Calculated properties

DFT-PBEsol run on GeSeTe (space group I2₁2₁2₁) finished: mean atomic volume = 29.9 Å³/atom
DFT-r2SCAN run on Au₂Cu (space group I4/mmm) finished: N(E) within ~0.4 eV of E_F = 0.268 states/eV per atom
SCAN+rVV10 run on CdSiPAs (space group Cc), (010) surface plane, 12.2 Å thick film (remark: doubtful: it includes the strain energy of another functional's geometry) finished: γ_surf = 0.84 J/m²
DFT-HSE06 run on BaAgAuSnSe4 (space group C2), neutral Ag vacancy, 32-atom cell, from the pure elements (remark: doubtful: it includes the strain energy of another functional's geometry) finished: formation energy = 0.82 eV
DFT-PBEsol run on Cu₂ZnAsS₄ (space group I-42m) finished: N(E) within ~0.4 eV of E_F = 0.320 states/eV per atom
PET-OMat-S (machine-learned potential) run on K₂FeRuO₆ (space group R3m) (remark: doubtful: the cell and its end members may not have kept one structure) finished: ΔE_mix vs. R-3m KRuO₃ and R-3m KFeO₃ = -113.8 meV atom⁻¹
DFT-r2SCAN run on Hf₆TiN₇ (space group R-3m), substitutional O on the N site (site 2 of 4), O doping level: 4.76% finished: lattice parameter along the a axis = 3.181 Å, c-axis lattice parameter = 54.34 Å, mean dopant–neighbour distance over the 6 closest atoms = 2.356 Å, relative change in volume per atom = 0.188 %
DFT (LDA) run on SbSe₂ (space group P-3m1), 2D slab, 3 layers thick finished: electron work function = 5.46 eV